Computed values

* melilite-type Ba₂CuGe₂O₇, phosphorus on the oxygen site (P_O) (next to 2 Ge), 1 in 28: PBEsol+DMFT (remark: doubtful: the run may have ended in a false, metastable or unconverged electronic or spin state) highest long-lived on-site d-electron moment in the paramagnetic (PM) phase 0.955 μB, largest instantaneous d-electron local moment 0.987 μB